DFT results

1. hexagonal ScNb$_3$O$_6$ (P6$_3$/mcm, hexagonal): r2SCAN shear modulus 122 GPa, Young's modulus 297 GPa